DFT results

We ran HSE06 on monoclinic Mg<sub>2</sub>TaN<sub>3</sub> (C2/c, No. 15) and found that its formation energy is -1.18 eV per atom.

We ran optPBE-vdW on rhombohedral CuNi<sub>2</sub>GeO<sub>6</sub> (R3, No. 146) (remark: doubtful: it includes the strain energy of another functional's geometry) and found that its formation energy is -1.10 eV per atom.

We ran r2SCAN on cubic BaMgGe (P2<sub>1</sub>3, No. 198) and found that its formation energy is -0.56 eV per atom.

We ran PBEsol on orthorhombic NbPtCu<sub>2</sub>Ni<sub>2</sub> (Imm2, No. 44) and found that its formation energy is -0.28 eV per atom.